Simulation summary

L12 TiNi3 in Pm-3m was studied in GAM, where its lowest optical-branch frequency at the BZ center (negative for an imaginary mode) equals 213.9 cm⁻¹. BaMg3Te4 in P4/mmm was studied in MACE-MPA-0 (machine-learned potential), where its cell volume per atom equals 32.2 Å³/atom. MoCu3 in P4/mmm was studied in PET-OMAD-S (machine-learned potential), where its cell volume per atom equals 12.4 Å³/atom. Na2SrOsO6 in Fm-3m was studied in SevenNet-l3i5+D3(BJ) (machine-learned potential), where its formation enthalpy equals -1.54 eV per atom. Within HSE06 hybrid DFT, Ca2SnO4 in Pbam (at 12 GPa) is found to have a theoretical band-gap energy of 4.89 eV. As measured, Ca2SnO4 (Pbam) at ambient pressure has a band gap of 5.05 eV. Within MACE-MPA-0 (machine-learned potential), Zn2HfO4 in C2/m (remark: without LO-TO splitting) is found to have a highest-frequency Γ mode without LO–TO splitting of 699 cm⁻¹. Within vdW-DF-cx, GaAlNP in P3m1 (at 4.5 GPa) is found to have a cell volume per atom of 14.9 Å³/atom. LiCaScF6 in P3 was studied in DFT (PBEsol), where its lowest optical-branch frequency at the BZ center (negative for an imaginary mode) equals 136.9 cm⁻¹, its direction-averaged optical dielectric constant equals 2.653, its mean long-wavelength refractive index equals 1.629 and its extraordinary minus ordinary refractive index equals 0.028.